MoIr5 (space group C2/m), (100) surface, 12.2 Å film / r²SCAN+SOC (remark: doubtful: it includes the strain energy of another functional's geometry) / surface energy 3.12 J/m²
ZrI2Cl (space group No. 38) / HISS / calculated gap between filled and empty levels 1.308 eV
FeAlGe (iron aluminum germanide) (space group No. 129), (001) surface plane, thickness t = 10.9 Å / HSE06 (remark: doubtful: it includes the strain energy of another functional's geometry) / surface energy 1.49 J/m²
Ga6AlP5As2 (space group No. 8), neutral As monovacancy (site 2 of 2), 42-atom supercell, referenced to the pure elements / LDA (remark: doubtful: it includes the strain energy of another functional's geometry) / formation energy 3.63 eV